Simulation summary

[PBEsol] monoclinic UB₂O₆ (C2/c): optical dielectric constant = 3.29, minimum optical phonon frequency at q = 0 = 16 cm⁻¹, highest Γ-point phonon frequency including LO–TO splitting = 1548 cm⁻¹, total width Δω of the hyperbolic spectral ranges = 534 cm⁻¹, wavenumber of the lowest infrared-active vibration = 117 cm⁻¹
[PBE, from the optical spectrum] cubic InPtNa₂ (F4̄3m), wavelength: 633, thickness: 10: free-carrier plasma frequency ωp = 5.59 eV
[r2SCAN] rhombohedral LuTlF₆ (R3̄): optical dielectric constant = 2.32, minimum optical phonon frequency at q = 0 = 91 cm⁻¹, highest Γ-point phonon frequency including LO–TO splitting = 568 cm⁻¹
[HSE06] cubic In₃LiBr₆ (Fm3̄m): calculated smallest valence-to-conduction band separation at the same k-point = 2.87 eV
[r2SCAN+rVV10] tetragonal ZnB₂Se₄ (I4̄): maximum eigenvalue of the hole effective-mass tensor = 0.84 mₑ, valence-band DOS effective mass = 2.70 mₑ, vertical energy spacing from the valence band edge to the next band below = 0.00 eV, smallest separation ΔE_min to the next band for near-edge hole states = 0.00 eV
[r2SCAN] orthorhombic BiBaO₂I (Cmcm): magnetic moment = 0.00 μB per atom
[r2SCAN+rVV10] Sr2Sb2O2Se3 (C2/c): magnetic moment = 0.00 μB per atom
[r2SCAN+rVV10] orthorhombic AuCs₂P (Cmcm): static dielectric constant κ = 12.8
[a thermal average over PBEsol's bands (fitted to HSE06's, with spin-orbit coupling)] tetragonal BeICl (P4₂/nmc), carriers: holes: valence-band conductivity effective mass based on HSE06 bands = 1.029 mₑ
[optB86b-vdW] tetragonal Hg₂CuCl₂ (P4̄m2): formation energy per atom = -0.41 eV atom⁻¹
[r2SCAN] tetragonal InCu₃Pd₄ (P4/mmm): volume per atom = 14.2 Å³ per atom
[r2SCAN] Mg4ScO4N (I4/m): magnetic moment = 0.00 μB per atom